Computed values

When Zr5Sn3S (P63/mcm) (r2SCAN structure) is calculated with LAK + Boltzmann transport with a constant mean free path (remark: the same calculation in r2SCAN missed its lab check; a component's sign depends on the scattering that is assumed; so anisotropic that a polycrystal's value can lie far from the mean), the ordinary weak-field Hall coefficient at 295 K (negative if electron-like) (field along a) is 0.044 ×10⁻¹⁰ m³/C, the ordinary weak-field Hall coefficient at 295 K (negative if electron-like) (field along c) is 1.49 ×10⁻¹⁰ m³/C and the ordinary weak-field Hall coefficient at 295 K (negative if electron-like) (averaged over directions) is 0.525 ×10⁻¹⁰ m³/C.
When Nb3Te (Pm-3n) (r2SCAN structure) is calculated with PBEsol + Boltzmann transport with a constant mean free path (remark: the same calculation in r2SCAN missed its lab check), the ordinary weak-field Hall coefficient at 295 K (negative if electron-like) is -2.69 ×10⁻¹⁰ m³/C.
We ran HSE06 + Boltzmann transport with a constant mean free path on MgRh6As4 (P-6m2, #187) (r2SCAN lattice parameters and atomic positions) (remark: the same calculation in r2SCAN missed its lab check) and found that its ordinary weak-field Hall coefficient at 295 K (negative if electron-like) (field along a) is 1.63 ×10⁻¹⁰ m³/C, its ordinary weak-field Hall coefficient at 295 K (negative if electron-like) (field along c) is 8.50 ×10⁻¹⁰ m³/C and its ordinary weak-field Hall coefficient at 295 K (negative if electron-like) (averaged over directions) is 3.92 ×10⁻¹⁰ m³/C.
We ran r2SCAN + Boltzmann transport with a constant mean free path on K6ZnBi5 (Pmmn, #59) (geometry optimized at the r²SCAN level, axis convention a < c < b) (remark: this method missed its lab check; without dispersion, so weakly bound layers or chains may lie too far apart; its Fermi surface is small, so slight doping could change this greatly; the mean Hall coefficient's sign depends on the scattering that is assumed; so anisotropic that a polycrystal's value can lie far from the mean; numerically unsure, as it hardly conducts in one direction) and found that its ordinary weak-field Hall coefficient at 295 K (negative if electron-like) (field along a) is 455 ×10⁻¹⁰ m³/C, its ordinary weak-field Hall coefficient at 295 K (negative if electron-like) (field along b) is 66.5 ×10⁻¹⁰ m³/C, its ordinary weak-field Hall coefficient at 295 K (negative if electron-like) (field along c) is 43.4 ×10⁻¹⁰ m³/C and its ordinary weak-field Hall coefficient at 295 K (negative if electron-like) (averaged over directions) is 188 ×10⁻¹⁰ m³/C.
We ran r2SCAN + Boltzmann transport with a constant relaxation time on tetragonal Mo2N (r2SCAN lattice parameters and atomic positions) (remark: this method missed its lab check on Hall coefficients for a constant mean free path; the lattice has imaginary phonons at 295 K in one or more functionals) and found that its ordinary weak-field Hall coefficient at 295 K (negative if electron-like) (field along a) is -1.04 ×10⁻¹⁰ m³/C, its ordinary weak-field Hall coefficient at 295 K (negative if electron-like) (field along c) is -1.19 ×10⁻¹⁰ m³/C and its ordinary weak-field Hall coefficient at 295 K (negative if electron-like) (averaged over directions) is -1.08 ×10⁻¹⁰ m³/C.
We ran r2SCAN + Boltzmann transport with a constant mean free path on Cu5Sn2S7 (C2, #5) (r²SCAN geometry, b < c < a setting) (remark: this method missed its lab check) and found that its ordinary weak-field Hall coefficient at 295 K (negative if electron-like) (averaged over directions) is 11.7 ×10⁻¹⁰ m³/C.
We ran r2SCAN + Boltzmann transport with a constant relaxation time on Lu5Tl3 (P63/mcm, #193) (r2SCAN lattice parameters and atomic positions) (remark: this method missed its lab check on Hall coefficients for a constant mean free path; the mean Hall coefficient's sign depends on the scattering that is assumed) and found that its ordinary weak-field Hall coefficient at 295 K (negative if electron-like) (field along a) is -7.63 ×10⁻¹⁰ m³/C, its ordinary weak-field Hall coefficient at 295 K (negative if electron-like) (field along c) is 0.999 ×10⁻¹⁰ m³/C and its ordinary weak-field Hall coefficient at 295 K (negative if electron-like) (averaged over directions) is -4.75 ×10⁻¹⁰ m³/C.
We ran r2SCAN with spin–orbit coupling + Boltzmann transport with a constant relaxation time on V2Al5Ge5 (Cmcm, #63) (geometry optimized at the r²SCAN level, axis convention a < c < b) (remark: the same calculation in r2SCAN missed its lab check on Hall coefficients for a constant mean free path; the mean Hall coefficient's sign depends on the scattering that is assumed) and found that its ordinary weak-field Hall coefficient at 295 K (negative if electron-like) (field along a) is 0.665 ×10⁻¹⁰ m³/C, its ordinary weak-field Hall coefficient at 295 K (negative if electron-like) (field along b) is 0.350 ×10⁻¹⁰ m³/C, its ordinary weak-field Hall coefficient at 295 K (negative if electron-like) (field along c) is 6.85 ×10⁻¹⁰ m³/C and its ordinary weak-field Hall coefficient at 295 K (negative if electron-like) (averaged over directions) is 2.62 ×10⁻¹⁰ m³/C.
When β1-Ni3Si (r2SCAN lattice parameters and atomic positions) is calculated with LAK + Boltzmann transport with a constant relaxation time (remark: the same calculation in r2SCAN missed its lab check on Hall coefficients for a constant mean free path; the mean Hall coefficient's sign depends on the scattering that is assumed), the ordinary weak-field Hall coefficient at 295 K (negative if electron-like) is -6.06 ×10⁻¹⁰ m³/C.
We ran PBEsol + Boltzmann transport with a constant mean free path on ZrCuSn (Pnma, #62) (at the r2SCAN equilibrium geometry, lattice constants ordered b < a < c) (remark: the same calculation in r2SCAN missed its lab check; so anisotropic that a polycrystal's value can lie far from the mean) and found that its ordinary weak-field Hall coefficient at 295 K (negative if electron-like) (field along a) is 14.3 ×10⁻¹⁰ m³/C, its ordinary weak-field Hall coefficient at 295 K (negative if electron-like) (field along b) is 3.99 ×10⁻¹⁰ m³/C, its ordinary weak-field Hall coefficient at 295 K (negative if electron-like) (field along c) is -2.82 ×10⁻¹⁰ m³/C and its ordinary weak-field Hall coefficient at 295 K (negative if electron-like) (averaged over directions) is 5.14 ×10⁻¹⁰ m³/C.
When Pt5Ga3 (Cmmm) (r2SCAN structure, axes c < a < b) is calculated with LAK + Boltzmann transport with a constant mean free path (remark: the same calculation in r2SCAN missed its lab check; the lattice has imaginary phonons at 295 K in one or more functionals; so anisotropic that a polycrystal's value can lie far from the mean), the ordinary weak-field Hall coefficient at 295 K (negative if electron-like) (field along a) is -3.99 ×10⁻¹⁰ m³/C, the ordinary weak-field Hall coefficient at 295 K (negative if electron-like) (field along b) is -2.82 ×10⁻¹⁰ m³/C, the ordinary weak-field Hall coefficient at 295 K (negative if electron-like) (field along c) is -2.11 ×10⁻¹⁰ m³/C and the ordinary weak-field Hall coefficient at 295 K (negative if electron-like) (averaged over directions) is -2.97 ×10⁻¹⁰ m³/C.
When Y2Ni12As7 (P-6, #174) (r2SCAN lattice parameters and atomic positions) is calculated with LAK + Boltzmann transport with a constant mean free path (remark: the same calculation in r2SCAN missed its lab check; so anisotropic that a polycrystal's value can lie far from the mean), the ordinary weak-field Hall coefficient at 295 K (negative if electron-like) (field along a) is 5.85 ×10⁻¹⁰ m³/C, the ordinary weak-field Hall coefficient at 295 K (negative if electron-like) (field along c) is 12.1 ×10⁻¹⁰ m³/C and the ordinary weak-field Hall coefficient at 295 K (negative if electron-like) (averaged over directions) is 7.92 ×10⁻¹⁰ m³/C.
When beta1-Mg3In (r2SCAN lattice parameters and atomic positions) is calculated with HSE06 + Boltzmann transport with a constant relaxation time (remark: the same calculation in r2SCAN missed its lab check on Hall coefficients for a constant mean free path), the ordinary weak-field Hall coefficient at 295 K (negative if electron-like) (field along a) is 0.927 ×10⁻¹⁰ m³/C, the ordinary weak-field Hall coefficient at 295 K (negative if electron-like) (field along c) is -0.731 ×10⁻¹⁰ m³/C and the ordinary weak-field Hall coefficient at 295 K (negative if electron-like) (averaged over directions) is 0.374 ×10⁻¹⁰ m³/C.
We ran r2SCAN with spin–orbit coupling + Boltzmann transport with a constant mean free path on BaNi2Si2 (Cmcm, #63) (at the r2SCAN equilibrium geometry, lattice constants ordered b < a < c) (remark: the same calculation in r2SCAN missed its lab check; the mean Hall coefficient's sign depends on the scattering that is assumed) and found that its ordinary weak-field Hall coefficient at 295 K (negative if electron-like) (field along a) is -0.085 ×10⁻¹⁰ m³/C, its ordinary weak-field Hall coefficient at 295 K (negative if electron-like) (field along b) is 5.40 ×10⁻¹⁰ m³/C, its ordinary weak-field Hall coefficient at 295 K (negative if electron-like) (field along c) is -6.25 ×10⁻¹⁰ m³/C and its ordinary weak-field Hall coefficient at 295 K (negative if electron-like) (averaged over directions) is -0.309 ×10⁻¹⁰ m³/C.
We ran PBEsol + Boltzmann transport with a constant relaxation time on Hf2PdH2 (I4/mmm) (r2SCAN structure) (remark: the same calculation in r2SCAN missed its lab check on Hall coefficients for a constant mean free path; a component's sign depends on the scattering that is assumed) and found that its ordinary weak-field Hall coefficient at 295 K (negative if electron-like) (field along a) is -1.08 ×10⁻¹⁰ m³/C, its ordinary weak-field Hall coefficient at 295 K (negative if electron-like) (field along c) is 0.533 ×10⁻¹⁰ m³/C and its ordinary weak-field Hall coefficient at 295 K (negative if electron-like) (averaged over directions) is -0.546 ×10⁻¹⁰ m³/C.
When Y2Ni2In (Cmmm, #65) (DFT-r2SCAN optimised structure, c_0 < a_0 < b_0) is calculated with PBEsol + Boltzmann transport with a constant relaxation time (remark: the same calculation in r2SCAN missed its lab check on Hall coefficients for a constant mean free path; a component's sign depends on the scattering that is assumed; so anisotropic that a polycrystal's value can lie far from the mean), the ordinary weak-field Hall coefficient at 295 K (negative if electron-like) (field along a) is -2.74 ×10⁻¹⁰ m³/C, the ordinary weak-field Hall coefficient at 295 K (negative if electron-like) (field along b) is -0.079 ×10⁻¹⁰ m³/C, the ordinary weak-field Hall coefficient at 295 K (negative if electron-like) (field along c) is -1.43 ×10⁻¹⁰ m³/C and the ordinary weak-field Hall coefficient at 295 K (negative if electron-like) (averaged over directions) is -1.42 ×10⁻¹⁰ m³/C.
When AuBe5-type LuCu5 (r2SCAN lattice parameters and atomic positions) is calculated with r2SCAN with spin–orbit coupling + Boltzmann transport with a constant mean free path (remark: the same calculation in r2SCAN missed its lab check), the ordinary weak-field Hall coefficient at 295 K (negative if electron-like) is 0.014 ×10⁻¹⁰ m³/C.
When YIrGe (Pnma, #62) (at the r2SCAN equilibrium geometry, lattice constants ordered b < a < c) is calculated with LAK + Boltzmann transport with a constant relaxation time (remark: the same calculation in r2SCAN missed its lab check on Hall coefficients for a constant mean free path; the mean Hall coefficient's sign depends on the scattering that is assumed), the ordinary weak-field Hall coefficient at 295 K (negative if electron-like) (field along a) is 6.18 ×10⁻¹⁰ m³/C, the ordinary weak-field Hall coefficient at 295 K (negative if electron-like) (field along b) is 2.17 ×10⁻¹⁰ m³/C, the ordinary weak-field Hall coefficient at 295 K (negative if electron-like) (field along c) is -3.74 ×10⁻¹⁰ m³/C and the ordinary weak-field Hall coefficient at 295 K (negative if electron-like) (averaged over directions) is 1.54 ×10⁻¹⁰ m³/C.
When γ-MoC is calculated with RPBE + Boltzmann transport with electron-phonon scattering (remark: the same calculation in r2SCAN missed its lab check on Hall coefficients for a constant mean free path), the ordinary weak-field Hall coefficient at 295 K (negative if electron-like) (field along a) is 5.35 ×10⁻¹⁰ m³/C, the ordinary weak-field Hall coefficient at 295 K (negative if electron-like) (field along c) is 8.19 ×10⁻¹⁰ m³/C, the ordinary weak-field Hall coefficient at 295 K (negative if electron-like) (averaged over directions) is 6.30 ×10⁻¹⁰ m³/C and the phonon-limited Hall mobility at 295 K (from the means over directions) is 73 cm²/(V s).
When Y5Si3 (P63/mcm, #193) (r2SCAN lattice parameters and atomic positions) is calculated with r2SCAN + Boltzmann transport with a constant relaxation time (remark: this method missed its lab check on Hall coefficients for a constant mean free path), the ordinary weak-field Hall coefficient at 295 K (negative if electron-like) (field along a) is -17.3 ×10⁻¹⁰ m³/C, the ordinary weak-field Hall coefficient at 295 K (negative if electron-like) (field along c) is -32.1 ×10⁻¹⁰ m³/C and the ordinary weak-field Hall coefficient at 295 K (negative if electron-like) (averaged over directions) is -22.2 ×10⁻¹⁰ m³/C.
We ran PBEsol + Boltzmann transport with a constant mean free path on KNb4O5F (P4/mmm, #123) (r2SCAN lattice parameters and atomic positions) (remark: the same calculation in r2SCAN missed its lab check; a component's sign depends on the scattering that is assumed; so anisotropic that a polycrystal's value can lie far from the mean) and found that its ordinary weak-field Hall coefficient at 295 K (negative if electron-like) (field along a) is -3.88 ×10⁻¹⁰ m³/C, its ordinary weak-field Hall coefficient at 295 K (negative if electron-like) (field along c) is -2.07 ×10⁻¹⁰ m³/C and its ordinary weak-field Hall coefficient at 295 K (negative if electron-like) (averaged over directions) is -3.28 ×10⁻¹⁰ m³/C.
When Y2Rh3Ge (R-3m, #166) (r2SCAN lattice parameters and atomic positions) is calculated with r2SCAN + Boltzmann transport with a constant mean free path (remark: this method missed its lab check; the bands' parts of the mean Hall coefficient nearly cancel, so unequal scattering could change even its sign; so anisotropic that a polycrystal's value can lie far from the mean), the ordinary weak-field Hall coefficient at 295 K (negative if electron-like) (field along a) is -1.50 ×10⁻¹⁰ m³/C, the ordinary weak-field Hall coefficient at 295 K (negative if electron-like) (field along c) is 3.04 ×10⁻¹⁰ m³/C and the ordinary weak-field Hall coefficient at 295 K (negative if electron-like) (averaged over directions) is 0.015 ×10⁻¹⁰ m³/C.
When SrPdGa3 (Cmcm, #63) (DFT-r2SCAN optimised structure, c_0 < a_0 < b_0) is calculated with r2SCAN with spin–orbit coupling + Boltzmann transport with a constant relaxation time (remark: the same calculation in r2SCAN missed its lab check on Hall coefficients for a constant mean free path; a component's sign depends on the scattering that is assumed), the ordinary weak-field Hall coefficient at 295 K (negative if electron-like) (field along a) is 2.01 ×10⁻¹⁰ m³/C, the ordinary weak-field Hall coefficient at 295 K (negative if electron-like) (field along b) is -0.710 ×10⁻¹⁰ m³/C, the ordinary weak-field Hall coefficient at 295 K (negative if electron-like) (field along c) is -1.26 ×10⁻¹⁰ m³/C and the ordinary weak-field Hall coefficient at 295 K (negative if electron-like) (averaged over directions) is 0.014 ×10⁻¹⁰ m³/C.
We ran r2SCAN + Boltzmann transport with a constant mean free path on NiSi (Pmmn, #59) (relaxed using the r2SCAN functional, a the shortest axis and c the longest) (remark: this method missed its lab check; the mean Hall coefficient's sign depends on the scattering that is assumed) and found that its ordinary weak-field Hall coefficient at 295 K (negative if electron-like) (field along a) is -1.37 ×10⁻¹⁰ m³/C, its ordinary weak-field Hall coefficient at 295 K (negative if electron-like) (field along b) is -3.79 ×10⁻¹⁰ m³/C, its ordinary weak-field Hall coefficient at 295 K (negative if electron-like) (field along c) is 0.142 ×10⁻¹⁰ m³/C and its ordinary weak-field Hall coefficient at 295 K (negative if electron-like) (averaged over directions) is -1.67 ×10⁻¹⁰ m³/C.